Simulation summary

According to DFT-PBEsol, a (0001)-oriented film of In1 Zr3 (about 10 Å thick, with Sn for the outermost In) has a computed band gap of 0.00 eV.
According to TM, Ni1 Ru4 Si5 in C2/m, monoclinic has a computed band gap of 0.00 eV.